DFT results

crystal, space group, case, method, remark, result
RuAl (ruthenium aluminide), Pm-3m, [111] compression with full transverse and shear relaxation, PBEsol, -, true compressive stress at 0.8% compression 2.79 GPa; true compressive stress at 2% compression 7.40 GPa; true compressive stress at 4% compression 16.4 GPa; true compressive stress at 6% compression 27.1 GPa; true compressive stress at 8% compression 39.9 GPa; true compressive stress at 10% compression 54.8 GPa
bare amorphous InGaZnO4, -, "N atom (in C8H24N4Ta; bonded to 2 C and Ta; N-C 1.45 to 1.46 Å, N-Ta 2.00 Å; one of 2 alike) of the adsorbed product of the step Ta(NMe2)5 → Ta(NMe2)4* + NMe2*, coverage 0.86 per nm²", r2SCAN ΔSCF on r2SCAN+rVV10 geometries, "its lab check passed, but had no case like this; one small patch, and a learned potential made the glass; the product may have lower forms", "N 1s core ionization energy (relative to the vacuum level of the surface with no adsorbate, calibrated using one experimental peak) 403.94 eV"
aqueous equilibrium [SiO(OH)3]⁻ + C2H4O2 ⇌ [Si(C2H3O2)(OH)4]⁻, -, "ligand, in any protonation state: acetate", DLPNO-CCSD(T)/CBS//B3LYP-D4 plus ωB97M-V/SMD solvation with no outer waters, "not checked against measurements, and ωB97M-V/SMD's mean absolute error on binding constants is 8.1 log units", logarithm of the equilibrium constant (log_10 K) at 25 °C 0.7
baddeleyite (zirconium dioxide), -, "Re on the Zr site, total spin moment of 0 μB in the +3 charge state and 1 μB in the +2 charge state", r2SCAN, such values missed their lab check, emission linewidth at 0 K for electron capture by the +3 charge state 0.52 eV